First-principles data

r2SCAN shifted to the HSE06 gap + SOC run on AgBiMo2O8 (I-4m2, no. 119) finished: refractive index extrapolated to infinite wavelength = 2.18, optical permittivity ε_opt = 4.74, optical constant n at 589 nm = 2.26, long-wavelength Δn = 0.145, Δn(589 nm) = 0.178, Vd = 18
r2SCAN+rVV10 shifted to the HSE06 gap run on GaPSe2S2 (P1, no. 1) finished: refractive index extrapolated to infinite wavelength = 2.49, optical permittivity ε_opt = 6.18, optical constant n at 589 nm = 2.63, long-wavelength Δn = 0.093, Δn(589 nm) = 0.106, Vd = 13